Within PBE0-D3(BJ)/SMD//B3LYP-D4 with 12 explicit outer waters, the binding of H₂PO₄⁻ to [Mn(H₂PO₄)(H₂O)₅]⁺ in water to form [Mn(H₂PO₄)₂(H₂O)₄] and H₂O (ligand, in any protonation state: phosphate) (remark: the same calculation in ωB97M-V/SMD missed its lab check; the method's mean absolute error on like measurements is 3.3 log units) is found to have a common logarithm of the equilibrium binding constant at 25 °C of 1.2.
Within r2SCAN+rVV10, the reaction Ge-Se + HF → Ge-F + H-Se of one molecule with one Ge-Se bond in amorphous GeSe (at one 2.37 Å bond picked as typical, with the attacked Ge bonded to 2 Se and 2 Ge, and the leaving Se to 2 Ge at an angle of 107° to the bond, with the molecule beside it, before it reacts) (remark: a learned potential made the glass; other bonds change too) is found to have a Bader charge on Ge at the site of attack of 0.51 e, a partial charge (Bader) on the leaving Se of -0.68 e, a Bader charge of the fluorine from the molecule of -0.82 e and a Bader charge on the transferred H atom of 0.71 e.
One impact of a neutral 5 eV O atom on amorphous SiO2 with 1.4 free OH per nm² (incident along the normal, on a line that passes 0.34 Å from O 0.6 Å below the top and 1.46 Å from Si 1.2 Å below the top, slab at 0 K, at the moment of the greatest force on the projectile) was studied in r2SCAN molecular dynamics (remark: one trajectory, not a mean; a learned potential made the glass), where its force experienced by the projectile equals 14.3 eV/Å, its projectile distance to the closest oxygen atom equals 1.24 Å and its instantaneous penetration depth of the projectile from the topmost host atom (negative above it) equals -0.36 Å.
The Ga-S pair (Ga_As–S_As) in zinc-blende AsGa (charge +1, spin 1, about Cs symmetry, nucleus: As with 4 Ga at 2.45 to 2.47 Å, 4.02 Å from the atom with the most spin, mean of 2 alike) was studied in HSE (remark: the ground state is unsure; the isotropic part lacks core polarization; in a test radical the isotropic part was over 25% off the all-electron value), where its ⁷⁵As isotropic hyperfine coupling constant a_iso equals 18.6 MHz and its b(⁷⁵As) (anisotropic hf term, A∥ = a + 2b) equals 11.8 MHz.